Calculated properties

H$_{2}$S on clean Cu(100), coverage 0.99 per nm², intact by RPA@PBEsol//r2SCAN+rVV10 (remark: this method missed its lab check) => adsorption energy (negative if bound) -0.37 eV
WF$_{5}$(a) → WF$_{4}$(a) + F(a) on the W(110) facet by rev-vdW-DF2 (remark: this method puts whole depositions too far uphill) => reaction energy (each species adsorbed separately) -0.54 eV
non-crystalline In–Ga–Zn oxide with [In]:[Ga]:[Zn] = 1:3:6, O atom (neighbours Zn at 1.90 Å (which has 4 O), Zn at 1.91 Å (4 O), In at 2.00 Å (4 O); 3.73 Å from the defect) at an O vacancy (charge +2; the missing O was bonded to 1 Ga and 2 Zn; nearest metals Ga at 1.8 Å, Zn at 2.6 Å, Zn at 3.0 Å, Zn at 3.3 Å and Zn at 3.5 Å) by LAK ΔSCF on r2SCAN geometries (remark: not checked against measurements; a learned potential made the glass; includes a lasting rearrangement of the glass; without the cell's charged background, about 0.2 eV higher per unit of positive charge) => core-level O 1s binding-energy shift (relative to its element's mean in the defect-free film) -0.54 eV
perovskite SrHfO$_{3}$ with 2 Y substituting for Sr and 1 Sr vacancy per 8 formula units, lowest arrangement found, stress-free, space group Pm by GGA-PBEsol (remark: not checked against measurements) => lowest zone-center optical phonon (39-atom cell, no LO-TO splitting) 63 cm-1, highest zone-center optical phonon (39-atom cell, no LO-TO splitting) 808 cm-1
monoclinic HfO$_{2}$ (P21/c) alloyed with Ti at 6.25% of the metal sites, clamped to the polar phase's (111) plane at +1% biaxial strain, in its own lowest orientation, one quasi-random Hf30Ti2O64 cell by LDA (remark: not checked against measurements; the monoclinic phase is strongly distorted) => shortest edge of the pseudocubic cell 5.004 Å, middle edge of the pseudocubic cell 5.113 Å, longest edge of the pseudocubic cell 5.349 Å
Al in place of one Si atom 2.7 Å below the Si-terminated IrSi(011) surface, axes b < a < c by RPBE on rescaled rev-vdW-DF2 geometries (remark: the same calculation in rev-vdW-DF2 missed its lab check on pure metals) => substitution energy (Al taken from solid Al, Si returned to solid Si) 0.03 eV, segregation energy (from the like site 4.5 Å deep, negative if this site is favored) -0.24 eV
the aqueous conversion of [V(OH)3(H2O)3] (octahedral, triplet) to [V(OH)3(H2O)2] (trigonal bipyramidal, triplet), balanced by liquid water by LC-ωPBE-D3(BJ)/SMD//B3LYP-D4 with no outer waters (remark: not checked against measurements) => standard Gibbs energy change at 25 °C -22.0 kJ/mol
cubic diamond (C), substitutional nitrogen complexed with the vacancy (N$_{C}$–V$_{C}$), charge -1, spin 1, about C3v symmetry, nucleus: N with 3 C at 1.47 Å, part of the defect, 2.74 Å from the atom with the most spin by HSE06 => isotropic ¹⁴N hyperfine coupling a -2.74 MHz, axial ¹⁴N hyperfine coupling b (A∥ = a + 2b) 0.11 MHz, quadrupole coupling eQVzz/h of ¹⁴N -7.32 MHz, field-gradient asymmetry η 0.00, net spin on the atom (in its Voronoi cell) 0.009 electrons, net s spin on the atom (in its PAW sphere) -0.002 electrons
gas-phase dissociative ionization e⁻ + SnMe3(CF3) → SnMe3 + CF3⁺ + 2 e⁻ by r2SCAN-D4//ωB97X-D3(BJ) (remark: not checked against measurements) => thermochemical threshold energy at 0 K 11.91 eV
gas-phase reaction Cr(dmap)3 → Cr(dmap)2 + dmap, dmap: 1-dimethylamino-2-propoxo by a collision-limit estimate on ωB97M(2)//PBE0-D3(BJ) (remark: not checked against measurements) => log10 of an upper bound on the high-pressure rate constant in s⁻¹ (200 °C) -11.1, log10 of an upper bound on the high-pressure rate constant in s⁻¹ (300 °C) -5.3, log10 of an upper bound on the high-pressure rate constant in s⁻¹ (400 °C) -1.2
β-Si3N4(0001) with 6.0 NH2 and 6.0 NH per nm², reaction N-SiH2Cl* + NH2 → N-SiHCl* + NH3 (hydrogen abstraction by a radical; following N-H* + SiH2Cl2 → N-SiH2Cl* + HCl; the grafted Si is bonded to one NH of the surface), 1.50 nm² cell by rev-vdW-DF2//r2SCAN+rVV10 (remark: not checked against measurements) => activation barrier (from the adsorbed state) -0.03 eV, transition-state energy (relative to the separated reactants) -0.27 eV, reverse barrier (from the adsorbed products) 0.91 eV, overall barrier (largest rise from any state to a later one, desorption included) 0.22 eV
amorphous SiO2 with 2.1 OSiMe3 and 2.1 OH per nm², O atom (in O4Ru; bonded to Ru, and to Si of the surface) of reacted RuO4 (turned into CH3O4Ru (with CH3 from the slab, on Si)), coverage 0.69 per nm² by HSE06 ΔSCF on r2SCAN+rVV10 geometries (remark: its lab check passed, but had no case like this; one small patch, and a learned potential made the glass; the surface is metastable, as it has a lower form; other products may be lower) => core-level O 1s binding energy (from the vacuum level of the adsorbate-free surface, calibrated to one measured line) 536.41 eV, core-level O 1s binding-energy shift (relative to the substrate's own line) -1.13 eV
adsorbed Bi atom on suspended single-layer penta-PdSe$_{2}$ by HSE06 (remark: such values missed their lab check) => transition level above valence band (+1/0) 0.51 eV, transition level below conduction band (+1/0) 1.71 eV, transition level relative to the vacuum level (+1/0) -5.47 eV, transition level above valence band (0/-1) 1.76 eV, transition level below conduction band (0/-1) 0.45 eV, transition level relative to the vacuum level (0/-1) -4.21 eV
fully F-covered Si(111) (one terminal F per top Si), surface F atom (bonded to Si; level with the surface's top heavy atom; one of 9 alike) by HSE06 ΔSCF on r2SCAN+rVV10 geometries (remark: an idealized termination) => core-level F 1s binding energy (from the vacuum level, calibrated to one measured line) 691.82 eV
hydroxylated m-ZrO$_{2}$($\bar{1}$11) with 4.5 × 10¹⁴ bridging OH/cm², reaction SiMe3(NMe2) → SiMe3* + NMe2* (SiMe3(NMe2) = (dimethylamino)trimethylsilane), 1.33 nm² cell, gas at 10 Pa by transition-state theory on optB88-vdW//r2SCAN+rVV10 (remark: r2SCAN+rVV10 missed its lab check on sticking probabilities; includes a rearrangement of the surface; the saddle may be that of another motion; with estimated vibrations) => log10 of the rate constant of the reaction from the adsorbed state in s⁻¹ (250 °C) -1.2
reaction [RuCl2(CO)3]2(g) + 5/2 Si2H6(g) → Ru2Si3(s) + 2 SiCl2(g) + 6 CO(g) + 15/2 H2(g) by ωB97M-V with measured sublimation enthalpies and rev-vdW-DF2's formation energy of the solid (remark: this method missed its lab check) => reaction enthalpy at 298 K -0.73 eV